First-principles data

Task: estimate the ωB97M-V/SMD//B3LYP-D4 result for the intermediate in the aqueous cleavage of the Ga-As bond of GaCl2(H2O)-AsH2 (a cluster model of GaAs) by acid hydrolysis with H3O⁺ (3 further explicit waters, etchant at 1 mol/L, hydrolysis; at this point: with the bond whole and no new group other than water on the metal).
Answer: Ga–As(leaving group) Wiberg bond index 0.75, intrinsic atomic orbital (IAO) charge on the Ga center 0.88 e and IAO charge on the leaving As 0.44 e